Task: estimate the rev-vdW-DF2//r²SCAN+rVV10 result for the reaction O-H* + Mo(NtBu)2(NMe2)2 → O-Mo(NtBu)(NHtBu)(NMe2)2* (Mo(NtBu)2(NMe2)2 = bis(tert-butylimido)bis(dimethylamido)molybdenum) on amorphous SiO$_2$ with 4.1 OH per 100 Å² of surface (simulation cell cross-section 1.45 nm²) (remark: r2SCAN+rVV10 missed its lab check on barriers; a lower path may exist; one patch of a glass that a learned potential made; the reference surface relaxed to a lower form; the slab has a lower form).
Answer: apparent barrier (transition state vs. separated reactants) -1.15 eV